{"compound": "tetragonal Ag7Cu3", "space_group": "P4/mmm, tetragonal", "method": "DFT (PBEsol)", "N(E) within ~0.2 eV of E_F [states/eV per atom]": 0.291}
{"compound": "(10-10) trigonal discandium carbide surface", "space_group": "P-3m1, trigonal", "system": "5.7-Å-thick slab", "method": "HSE06 hybrid DFT", "remark": "doubtful: it includes the strain energy of another functional's geometry", "surface energy per unit area [J/m^2]": 1.64}
{"compound": "rhombohedral Pd2CuSn4", "space_group": "R-3m, rhombohedral", "method": "PET-OMAD-S (machine-learned potential)", "volume [Å^3/atom]": 20.4}
{"compound": "monoclinic CuBSSe", "space_group": "Cc, monoclinic", "system": "chlorine substituting for sulfur, sublattice concentration 1/10", "method": "r2SCAN+D3(BJ)-ATM", "net spin magnetisation per cell [μB]": 1, "maximum local spin moment [μB]": 0.227}
{"compound": "(0 1 0) monoclinic Hg2ZnSeTe2 surface", "space_group": "Cm, monoclinic", "system": "6.6-Å-thick slab", "method": "MS1", "EA [eV]": 4.08}
{"compound": "trigonal InGa3Se2S2", "space_group": "P-3m1, trigonal", "method": "HSE06+D3(BJ)", "theoretical widest band gap in the vicinity of the Fermi level [eV]": 1.893, "theoretical gap between the highest occupied and lowest unoccupied levels [eV]": 1.893}
{"compound": "Y2RuNi3Si4", "space_group": "P-4m2", "system": "Ag substituting for Ni (4-fold site), 1 in 12", "method": "DFT (PBEsol)", "ΔE_sub [eV]": 1.30}
{"compound": "tetragonal Zr4FeNi", "space_group": "I422, tetragonal", "system": "copper substituting for iron, sublattice concentration 1/4", "method": "PET-OMat-S (machine-learned potential)", "ΔE_sub [eV]": 0.12}
{"compound": "monoclinic Ga2Al2P3Sb", "space_group": "C2, monoclinic", "system": "neutral antimony antisite on the aluminum site, 32-site supercell", "method": "sX-LDA", "theoretical widest band gap in the vicinity of the Fermi level [eV]": 0.319, "theoretical gap between the highest occupied and lowest unoccupied levels [eV]": 0.214}
{"compound": "(0 1 0) orthorhombic TaRh2 surface", "space_group": "Cmmm, orthorhombic", "system": "6.0-Å-thick slab", "method": "r2SCAN meta-GGA", "N(E) within ~0.2 eV of E_F [states/eV per atom]": 0.568}
{"compound": "triclinic scandium thiophosphate", "space_group": "P-1, triclinic", "system": "2D form, 1-layer-thick film", "method": "r2SCAN+D3(BJ)", "ionization potential (IP) [eV]": 6.78}
{"compound": "trigonal NbMoSi2C4", "space_group": "P3m1, trigonal", "system": "antimony substituting for silicon (site 1 of 2), sublattice concentration 1/8", "method": "PET-OMat-S (machine-learned potential)", "ΔE_sub [eV]": 2.62}
{"compound": "monoclinic La6NO5", "space_group": "C2/m, monoclinic", "method": "HLE17", "N(E) within ~0.4 eV of E_F [states/eV per atom]": 0.976}
{"compound": "trigonal HgZn5S6", "space_group": "P3m1, trigonal", "system": "neutral mercury antisite on the zinc site (site 4 of 5), 48-site supercell", "method": "DFT (PBEsol)", "average outward displacement of the defect's nearest neighbors [Å]": 0.160, "greatest distance moved by any host atom [Å]": 0.216}
{"compound": "A15 Mo3Ge", "method": "HSE06 hybrid DFT", "N(E) within ~0.4 eV of E_F [states/eV per atom]": 0.405}
{"compound": "orthorhombic RhAsS", "space_group": "Pca21, orthorhombic", "system": "iridium substituting for rhodium, sublattice concentration 1/8", "method": "r2SCAN meta-GGA", "ΔE_sub [eV]": 0.12}
{"compound": "orthorhombic GdPd2Si", "space_group": "Pnma, orthorhombic", "method": "DFT (PBEsol)", "lattice constant a [Å]": 7.321, "cell length b [Å]": 6.891, "lattice parameter c [Å]": 5.502, "density [g/cm³]": 9.528, "⟨d_NN⟩ [Å]": 2.596, "smallest interatomic separation [Å]": 2.477}
{"compound": "Cs2HfF4Cl2", "space_group": "C2/m", "system": "S substituting for Cl, 1 in 8", "method": "r2SCAN+D3(BJ)-ATM", "remark": "doubtful: it relaxed to a cell whose proportions differ from the given one's by over 8%", "theoretical widest band gap in the vicinity of the Fermi level [eV]": 3.840, "theoretical gap between the highest occupied and lowest unoccupied levels [eV]": 1.050}
{"compound": "tetragonal Mg2Cd3S4Te", "space_group": "I-4m2, tetragonal", "system": "silver substituting for cadmium (next to 4 S), sublattice concentration 1/15", "method": "r2SCAN+D3(BJ)", "net spin magnetisation per cell [μB]": 1, "maximum local spin moment [μB]": 0.130}
{"compound": "monoclinic CsK3Au2Sb2", "space_group": "Pm, monoclinic", "system": "neutral potassium vacancy defect (site 2 of 3), 32-site supercell", "method": "B1WC", "theoretical widest band gap in the vicinity of the Fermi level [eV]": 0.977, "theoretical gap between the highest occupied and lowest unoccupied levels [eV]": 0.438, "net spin magnetisation per cell [μB]": 1, "maximum local spin moment [μB]": 0.184}
{"compound": "tetragonal Ti4O5", "space_group": "I4/m, tetragonal", "system": "cadmium substituting for titanium, sublattice concentration 1/16", "method": "r2SCAN meta-GGA", "ΔE_sub [eV]": 4.16}
{"compound": "tetragonal Zr4NbZn3", "space_group": "P4/mmm, tetragonal", "method": "DFT (PBEsol)", "C33 [GPa]": 138.7, "C44 [GPa]": 62.98, "Poisson's ratio (Voigt–Reuss–Hill average)": 0.344}
{"compound": "tetragonal In3GaP4", "space_group": "I-42m, tetragonal", "system": "neutral gallium antisite on the indium site (site 1 of 2), 32-atom supercell, referenced to the pure elements", "method": "DFT (PBEsol)", "defect formation energy [eV]": -0.17}
{"compound": "YbAl2Ge2", "space_group": "P-3m1", "system": "neutral Al-on-Yb antisite, 30-atom cell, from the pure elements", "method": "PET-OMat-S (machine-learned potential)", "remark": "doubtful: it relaxed to a cell whose proportions differ from the given one's by over 8%", "defect formation energy [eV]": 2.26}